When the Ni-doped Σ7 (321)[-111] symmetric tilt grain boundary of fcc Rh (1.23 solute atoms per nm²) is calculated with RPBE (remark: the same calculation in r2SCAN missed its lab check), the energy change on moving the solute from its most stable bulk Rh site to the most stable segregation site (negative if bound) is -0.24 eV.